First-principles data

- amorphous SiO2 surface with an OH density of 4.1 nm⁻², reaction Ru(chd)(CO)3 → Ru(chd)(CO)2* + CO (Ru(chd)(CO)3 = tricarbonyl(1,3-cyclohexadiene)ruthenium), 1.45 nm² supercell: ωB97M-V//r2SCAN+rVV10 (remark: r2SCAN+rVV10 missed its lab check on barriers; a lower path may exist; one patch of a glass that a learned potential made; the slab has a lower form) E_TS − E_IS, with the adsorbed state as initial state (IS) 1.55 eV, energy of the transition state with respect to the separated reactants 0.59 eV
- amorphous HfO2 surface with an OH density of 6.7 nm⁻², reaction C5HF6O2* + H* → Hhfac at a full inhibitor layer of hexafluoroacetylacetone (enol) (bound by Hhfac + OH* → C5HO2F6* + H2O; 2.5 per nm²), 1.19 nm² supercell: ωB97M-V//r2SCAN+rVV10 (remark: r2SCAN+rVV10 missed its lab check on layers' densities and losses; one patch of a glass that a learned potential made) barrier height 1.78 eV, ΔE_r (products adsorbed on the surface) 1.79 eV, E_rxn, separated final state 2.55 eV, energy required to desorb the gaseous product 0.76 eV
- Si(111) whose top-layer Si atoms each carry one F, etch step F2(g) → F (on a further Si) + F (on its neighbour Si and a further Si), with the surface's Si-Si parted (the first reaction of F2 near the Si-Si back bond of (*Si)3SiF), 1.15 nm² surface cell: RPBE//r2SCAN+rVV10 (remark: r2SCAN+rVV10 missed its lab check on barriers; another bond may react more easily) forward activation barrier starting from the adsorbed reactant 0.46 eV, E_TS − E_separated reactants 0.55 eV, reverse barrier 5.08 eV, E_a,overall (largest rise from any state to a later one) 0.55 eV
- NH2/NH-terminated β-Si3N4(0001) (6.0 NH2 nm⁻², 6.0 NH nm⁻²), reaction N-BCl2* + NH3 + NH3 → N-BCl(NH2)* + NH3·HCl (co-reactant's ligand exchange; following N-H* + BCl3 → N-BCl2* + HCl; the grafted B is bonded to one NH of the surface), 1.50 nm² surface cell: RPBE//r2SCAN+rVV10 (remark: r2SCAN+rVV10 missed its lab check on barriers) surface reaction barrier from the adsorbed reactant, E_act 0.42 eV, E_TS − E(separated reactants) -0.13 eV, backward barrier from the adsorbed products 0.41 eV